Calculated properties

With DFT (PBE), we obtain for the anti-CdCl2-type Cs2O(11-20) surface (film thickness 4.1 Å) (remark: doubtful: it includes the strain energy of another functional's geometry) an E_surf of 0.08 J m⁻².

Calculations on the (10-10) surface of Ni2P [P-62m] (15.1 Å film) with DFT (r2SCAN) (remark: doubtful: it includes the strain energy of another functional's geometry) yield an E_surf of 1.31 J m⁻².

With DFT (PBEsol), we obtain for the monoclinic Ru5Rh(100) surface [C2/m, monoclinic] (film thickness 19.6 Å) an E_surf of 2.97 J m⁻².

Calculations on the (100) surface of CeIr2Si2 [I4/mmm] (6.1 Å film) with DFT (PBEsol) yield an E_surf of 2.23 J m⁻².

Calculations on the (001) surface of CuZnS4 [P21/c] (11.9 Å film) with PET-OMat-S (machine-learned potential) yield an E_surf of 0.16 J m⁻².

With DFT (r2SCAN), we obtain for the rhombohedral NaYF4(11-20) surface [R-3m, rhombohedral] (film thickness 7.7 Å) (remark: doubtful: it includes the strain energy of another functional's geometry) an E_surf of 0.58 J m⁻².

Calculations on the orthorhombic GaVS4(110) surface [Cmcm, orthorhombic] (film thickness 5.6 Å) with PET-OMAD-S (machine-learned potential) yield an E_surf of 0.79 J m⁻².

With PET-OMat-S (machine-learned potential), we obtain for the (100) surface of In3PAs2 [I-4m2] (8.5 Å film) an E_surf of 0.48 J m⁻².

With PW91, we obtain for the orthorhombic GaAl2As3(100) surface [Imm2, orthorhombic] (film thickness 6.0 Å) (remark: doubtful: it includes the strain energy of another functional's geometry) an E_surf of 0.76 J m⁻².

With DFT (PBE), we obtain for the (100) surface of AuCu2Sn [Ama2] (6.5 Å film) (remark: doubtful: it includes the strain energy of another functional's geometry) an E_surf of 0.70 J m⁻².

Calculations on the hexagonal TiS(11-20) surface [P-6m2, hexagonal] (film thickness 4.9 Å) with DFT (PBE) yield an E_surf of 1.47 J m⁻².

With WC, we obtain for the AlB2-type ZrB2(11-20) surface (film thickness 9.4 Å) (remark: doubtful: it includes the strain energy of another functional's geometry) an E_surf of 3.76 J m⁻².

Calculations on the orthorhombic ordered Ge0.25Si0.75O2(100) surface [Cmmm, orthorhombic] (film thickness 9.1 Å) with rigid-ion Morse (force field) yield an E_surf of 1.97 J m⁻².

Calculations on the (100) surface of Ni2InSb [Pmn21] (3.8 Å film) with DFT (r2SCAN) (remark: doubtful: it includes the strain energy of another functional's geometry) yield an E_surf of 0.93 J m⁻².

Calculations on the orthorhombic Ta2W(100) surface [Fmmm, orthorhombic] (film thickness 9.7 Å) with DFT-LDA (remark: doubtful: it includes the strain energy of another functional's geometry) yield an E_surf of 3.75 J m⁻².

With RPBE, we obtain for a (100) slab of Z phase (NbCrN) (film thickness 6.0 Å) (remark: doubtful: it includes the strain energy of another functional's geometry) an E_surf of 2.92 J m⁻².